Within r2SCAN+rVV10, CsNi25Sn5Te10 (No. 83) (remark: the magnetic order is undecided) is found to have a largest atomic moment of 0.14 μB, a magnetisation of 0.04 T, a size of the spin polarisation at Fermi level of 6 % and a lead of parallel spins over the best other order of 2 meV per magnetic atom.
Sr6MgFe2WO14 (No. 5) was studied in r2SCAN+U (remark: the magnetic order is undecided), where its largest atomic moment equals 3.68 μB, its magnetisation equals 0.30 T and its lead of parallel spins over the best other order equals 0.0 meV per magnetic atom.
MnNi2Al3 (P-3m1) was studied in DFT (r2SCAN), where its largest atomic moment equals 3.36 μB, its magnetisation equals 0.00 T, its size of the spin polarisation at Fermi level equals 0.00 % and its lead of parallel spins over the best other order equals -31 meV per magnetic atom.
Within DFT (r2SCAN), Ba3Sr3RhSb2 (No. 189) is found to have a largest atomic moment of 0.41 μB, a magnetisation of 0.00 T, a size of the spin polarisation at Fermi level of 0.00 % and a lead of parallel spins over the best other order of -135 meV per magnetic atom.
Ti11B10 (No. 65) was studied in DFT (r2SCAN) (remark: the magnetic order is undecided), where its largest atomic moment equals 0.29 μB, its magnetisation equals 0.00 T, its size of the spin polarisation at Fermi level equals 0.00 % and its lead of parallel spins over the best other order equals -1 meV per magnetic atom.
Within r2SCAN+U, PdTi16V7O40 (No. 2) (remark: the magnetic order is undecided) is found to have a largest atomic moment of 2.04 μB, a magnetisation of 0.00 T and a lead of parallel spins over the best other order of -11 meV per magnetic atom.
Within DFT (r2SCAN), Ni6PtSb (No. 225) is found to have a largest atomic moment of 0.62 μB, a magnetisation of 0.44 T, a size of the spin polarisation at Fermi level of 49 % and a lead of parallel spins over the best other order of 19.9 meV per magnetic atom.
Within DFT (r2SCAN), CaZr6C2 (P-3m1) (remark: the magnetic order is undecided) is found to have a largest atomic moment of 0.15 μB, a magnetisation of 0.00 T, a size of the spin polarisation at Fermi level of 0.00 % and a lead of parallel spins over the best other order of -1 meV per magnetic atom.